CrNiCa3O6 [#167]; r2SCAN; calculated E_gap 0.4 eV
Nb2NaKO6 [#44]; r2SCAN; V/N 13 A^3/atom
antiperovskite Ca3GeN; PBE; shear modulus μ 36 GPa; E-modulus 89 GPa
Mn2Cd3O5 [#166]; r2SCAN+U; net magnetization 0.0 μB per atom
tetragonal double perovskite GaSr2SbO6; r2SCAN; ρ 6.30 g/cc; ΔE vs. competing phases -13 meV per atom; crystal binding energy relative to isolated atoms 5.07 eV per atom; vs lab value: density 6.22 g/cm³ (tetragonal)
AcPrN2 [#65]; r2SCAN (remark: 4f moments left out); net magnetization 0.0 μB per atom
Cu2Si2S5 [#5]; HSEsol; V/N 18 A^3/atom
CuZrSiAs [#129]; r2SCAN; shear modulus μ 83 GPa; E-modulus 205 GPa